Simulation summary

compound & system & method & shortest center-to-ligand P-N distance [Å] & longest centre–ligand distance r_max(P–N) [Å] & smallest N–P–N bond angle [degrees] & maximum bond angle θ(N-P-N) [degrees] \\
\hline
gaseous P(NMe2)3 & name: tris(dimethylamino)phosphine & ωB97X-D3(BJ) & 1.694 & 1.734 & 98 & 110 \\